Within r2SCAN+rVV10, hexagonal MoTe$_2$ is found to have a combined compliance S11 + S12 (0 K) of 6.48 1/TPa, an elastic compliance constant s$_{13}$ at T = 0 K of -1.70 1/TPa and an elastic compliance constant s$_{33}$ at T = 0 K of 24.4 1/TPa.

Within r2SCAN, Nb$_5$Ge$_3$ (I4/mcm, no. 140) is found to have a combined compliance S11 + S12 (0 K) of 2.43 1/TPa, an elastic compliance constant s$_{13}$ at T = 0 K of -0.83 1/TPa and an elastic compliance constant s$_{33}$ at T = 0 K of 3.84 1/TPa.

orthorhombic Ti$_3$Sn was studied in r2SCAN, where its elastic compliance constant s$_{11}$ at T = 0 K equals 5.78 1/TPa, its elastic compliance constant s$_{22}$ at T = 0 K equals 7.30 1/TPa, its elastic compliance constant s$_{33}$ at T = 0 K equals 6.03 1/TPa, its elastic compliance constant s$_{12}$ at T = 0 K equals -1.71 1/TPa, its elastic compliance constant s$_{13}$ at T = 0 K equals -1.00 1/TPa and its elastic compliance constant s$_{23}$ at T = 0 K equals -2.21 1/TPa.

rhombohedral BiFeO3 (R3c) was studied in r2SCAN+U, where its combined compliance S11 + S12 (0 K) equals 3.20 1/TPa, its elastic compliance constant s$_{13}$ at T = 0 K equals -0.95 1/TPa and its elastic compliance constant s$_{33}$ at T = 0 K equals 7.06 1/TPa.

Within r2SCAN, AgCd$_2$GaS$_4$ (Pmn2$_1$, no. 31) is found to have an elastic compliance constant s$_{11}$ at T = 0 K of 19.0 1/TPa, an elastic compliance constant s$_{22}$ at T = 0 K of 19.1 1/TPa, an elastic compliance constant s$_{33}$ at T = 0 K of 13.7 1/TPa, an elastic compliance constant s$_{12}$ at T = 0 K of -8.92 1/TPa, an elastic compliance constant s$_{13}$ at T = 0 K of -4.41 1/TPa and an elastic compliance constant s$_{23}$ at T = 0 K of -4.46 1/TPa.

Within r2SCAN, 2H-GaAs is found to have a combined compliance S11 + S12 (0 K) of 5.72 1/TPa, an elastic compliance constant s$_{13}$ at T = 0 K of -0.96 1/TPa and an elastic compliance constant s$_{33}$ at T = 0 K of 6.47 1/TPa.

Within r2SCAN, CdSiP$_2$ (I-42d, no. 122) is found to have a combined compliance S11 + S12 (0 K) of 9.67 1/TPa, an elastic compliance constant s$_{13}$ at T = 0 K of -5.86 1/TPa and an elastic compliance constant s$_{33}$ at T = 0 K of 16.4 1/TPa.

Within r2SCAN, α-NbO$_2$ (I4$_1$/a, no. 88) is found to have a combined compliance S11 + S12 (0 K) of 2.79 1/TPa, an elastic compliance constant s$_{13}$ at T = 0 K of -1.24 1/TPa and an elastic compliance constant s$_{33}$ at T = 0 K of 3.70 1/TPa.

Within r2SCAN+U, CoSO$_4$ (Pnma, no. 62) is found to have an elastic compliance constant s$_{11}$ at T = 0 K of 7.55 1/TPa, an elastic compliance constant s$_{22}$ at T = 0 K of 10.4 1/TPa, an elastic compliance constant s$_{33}$ at T = 0 K of 11.1 1/TPa, an elastic compliance constant s$_{12}$ at T = 0 K of -2.55 1/TPa, an elastic compliance constant s$_{13}$ at T = 0 K of -3.53 1/TPa and an elastic compliance constant s$_{23}$ at T = 0 K of -2.05 1/TPa.

Within r2SCAN, theta-CuAl2 (I4/mcm) is found to have a combined compliance S11 + S12 (0 K) of 4.45 1/TPa, an elastic compliance constant s$_{13}$ at T = 0 K of -1.48 1/TPa and an elastic compliance constant s$_{33}$ at T = 0 K of 6.05 1/TPa.

Within r2SCAN, Ru$_7$IrO$_{16}$ (Immm, no. 71) is found to have an elastic compliance constant s$_{11}$ at T = 0 K of 2.32 1/TPa, an elastic compliance constant s$_{22}$ at T = 0 K of 2.35 1/TPa, an elastic compliance constant s$_{33}$ at T = 0 K of 2.47 1/TPa, an elastic compliance constant s$_{12}$ at T = 0 K of 0.13 1/TPa, an elastic compliance constant s$_{13}$ at T = 0 K of -0.86 1/TPa and an elastic compliance constant s$_{23}$ at T = 0 K of -0.87 1/TPa.

alpha-Ga$_2$O$_3$ was studied in r2SCAN, where its combined compliance S11 + S12 (0 K) equals 2.05 1/TPa, its elastic compliance constant s$_{13}$ at T = 0 K equals -0.73 1/TPa and its elastic compliance constant s$_{33}$ at T = 0 K equals 3.23 1/TPa.

Pt$_2$Te$_3$ (R-3m, no. 166) was studied in r2SCAN+rVV10, where its combined compliance S11 + S12 (0 K) equals 5.56 1/TPa, its elastic compliance constant s$_{13}$ at T = 0 K equals -3.63 1/TPa and its elastic compliance constant s$_{33}$ at T = 0 K equals 23.5 1/TPa.

Ag$_3$O (P-31m, no. 162) was studied in r2SCAN, where its combined compliance S11 + S12 (0 K) equals 11.1 1/TPa, its elastic compliance constant s$_{13}$ at T = 0 K equals -6.98 1/TPa and its elastic compliance constant s$_{33}$ at T = 0 K equals 15.0 1/TPa.

In$_6$IrO$_{12}$ (R-3, no. 148) was studied in r2SCAN, where its combined compliance S11 + S12 (0 K) equals 3.86 1/TPa, its elastic compliance constant s$_{13}$ at T = 0 K equals -1.80 1/TPa and its elastic compliance constant s$_{33}$ at T = 0 K equals 5.50 1/TPa.

Within r2SCAN, Ca$_4$IrO$_6$ (R-3c, no. 167) is found to have a combined compliance S11 + S12 (0 K) of 4.90 1/TPa, an elastic compliance constant s$_{13}$ at T = 0 K of -1.50 1/TPa and an elastic compliance constant s$_{33}$ at T = 0 K of 4.80 1/TPa.